Computed values

According to r²SCAN, BaPdGe3 [Fmm2] has a density of states within about 0.4 eV of the Fermi level of 0.336 states/eV per atom.
At the r²SCAN level, Ni$_3$Ta [No. 59] shows a lowest optical phonon at the zone centre (negative if imaginary) of 110.5 cm⁻¹.
According to MACE-MPA-0 (machine-learned potential), Cr$_2$Mo$_6$Ti$_3$Zr [No. 160] (remark: without LO-TO splitting) has a highest zone-center phonon frequency of 250 cm-1.
According to PBEsol, Al$_3$CoTa$_2$ [No. 166] (ε_[11$\bar{2}$0] = +1%, uniaxial) has a volume of 14 Å³/atom.